DFT results

ScMo2B6 in P6/mmm by PBEsol+DMFT -> largest local d moment surviving at long times in the paramagnet 0.206 Bohr magnetons, maximum short-time (τ = 0) d-shell moment 1.745 Bohr magnetons, QP mass enhancement 1.151
CV2 in P-3m1, +2% uniaxial strain along [0001] by PBEsol+DMFT -> largest local d moment surviving at long times in the paramagnet 0.073 Bohr magnetons, maximum short-time (τ = 0) d-shell moment 1.776 Bohr magnetons, QP mass enhancement 1.219
TiRhAg2Al8 in P422 by PBEsol+DMFT -> largest local d moment surviving at long times in the paramagnet 0.260 Bohr magnetons, maximum short-time (τ = 0) d-shell moment 1.671 Bohr magnetons, QP mass enhancement 1.093
V4Ga2CN in P-3m1 by PBEsol+DMFT -> largest local d moment surviving at long times in the paramagnet 0.235 Bohr magnetons, maximum short-time (τ = 0) d-shell moment 1.845 Bohr magnetons, QP mass enhancement 1.288
TiVGe in I4/mmm by PBEsol+DMFT -> largest local d moment surviving at long times in the paramagnet 0.183 Bohr magnetons, maximum short-time (τ = 0) d-shell moment 1.851 Bohr magnetons, QP mass enhancement 1.245
HfRhPtAl in I-4m2 by PBEsol+DMFT -> largest local d moment surviving at long times in the paramagnet 0.023 Bohr magnetons, maximum short-time (τ = 0) d-shell moment 1.187 Bohr magnetons, QP mass enhancement 1.035
NbWAl in Imma by PBEsol+DMFT -> largest local d moment surviving at long times in the paramagnet 0.110 Bohr magnetons, maximum short-time (τ = 0) d-shell moment 1.743 Bohr magnetons, QP mass enhancement 1.074
Rh2GaSi2 in C2/m by PBEsol+DMFT -> largest local d moment surviving at long times in the paramagnet 0.043 Bohr magnetons, maximum short-time (τ = 0) d-shell moment 1.138 Bohr magnetons, QP mass enhancement 1.042
CaInVF6 in P312, -0.75% uniaxial strain along [0001] by PBEsol+DMFT -> largest local d moment surviving at long times in the paramagnet 1.964 Bohr magnetons, maximum short-time (τ = 0) d-shell moment 2.081 Bohr magnetons
NiMoO3 in R-3, -2% biaxial strain in the (0001) plane by PBEsol+DMFT -> largest local d moment surviving at long times in the paramagnet 1.684 Bohr magnetons, maximum short-time (τ = 0) d-shell moment 1.818 Bohr magnetons
CdCo2P2 in I4/mmm, -0.75% biaxial strain in the (100) plane by PBEsol+DMFT -> largest local d moment surviving at long times in the paramagnet 0.193 Bohr magnetons, maximum short-time (τ = 0) d-shell moment 1.355 Bohr magnetons, QP mass enhancement 1.358
Ti4CN3 in P2/m by PBEsol+DMFT -> largest local d moment surviving at long times in the paramagnet 0.074 Bohr magnetons, maximum short-time (τ = 0) d-shell moment 1.465 Bohr magnetons, QP mass enhancement 1.133